Crystal & Method & Remark & TS Al···C distance (bond cleavage) [Å] & Imaginary frequency of the transition state (magnitude, rigid slab) [cm-1] & ZPE(TS) − ZPE(reactant state) [eV] \\
\hline
the reaction Al(CH3)2(Cp)* → Al(CH3)2* + (Cp)* on Al-terminated θ-CuAl2(001) & rev-vdW-DF2 & DFT didn't follow the whole path & 2.14 & 86 & -0.02 \\